DFT results

Ge adatom on free-standing monolayer 2H-MoS2; rev-vdW-DF2 (remark: not checked against measurements); binding energy of the free neutral atom to the sheet (positive if bound) 1.35 eV
isolated Ti adatom on an unsupported 1T-SnSe2 monolayer; rev-vdW-DF2 (remark: depends on the cell's size; the same atoms are lower as another defect; not checked against measurements); binding energy of the free neutral atom to the sheet (positive if bound) 6.66 eV
an adatom of Ti on free-standing monolayer PdS2 (pentagonal); DFT-HSE06 (remark: not checked against measurements); binding energy of the free neutral atom to the sheet (positive if bound) 5.13 eV
Ge adatom on free-standing monolayer 2H-WS2; r²SCAN+rVV10 (remark: not checked against measurements); binding energy of the free neutral atom to the sheet (positive if bound) 1.17 eV